DFT results

Within LDA, NpSn3 [Pm-3m, #221] ((001) plane strained biaxially by +1.5%) is found to have a magnetic moment of 0.00 μ_B/atom.